First-principles data

## WVS₂Se₂ [P-6m2]
LDA results
magnetization M: 0.07 μB per atom

## MgK₂SnS₄ [P-42m], at the lattice parameters of MgAg₂SnS₄
OFR2 results
electron effective mass: 0.34 m0

## TlPbBr₃ [R-3c]
PET-OMAD-S (machine-learned potential) results
minimum optical phonon frequency ω_min at the Γ point (imaginary modes negative): -36.77 cm-1

## In₂AlGaSe₆ [P1], uniaxial strain ε = +0.75% along [001]
HSE06 results
computed bandgap: 2.01 eV